Computed values

Within r2SCAN, In2PSb (P3m1) (remark: without LO-TO splitting) is found to have a highest zone-center phonon of 313 cm⁻¹.
Within r²SCANh, BSb (P42/mnm) is found to have a theoretical band gap of 1.18 eV.
Sc3CoPt2 (P4/mmm) was studied in r2SCAN (remark: doubtful), where its highest zone-centre vibration of the computed cell equals 298.4 cm⁻¹.
Within r2SCAN, Au3In (Pmmn) (uniaxial ε_[001] = -3%, ε_⊥ = 0) is found to have a lowest optical phonon at the zone centre (negative if imaginary) of 50.54 cm⁻¹.